{"compound": "W2MoSi6", "space_group": "C222", "system": "(001) surface, 13.2 Å film", "method": "PET-OMat-S (machine-learned potential)", "surface energy [J/m2]": 1.65}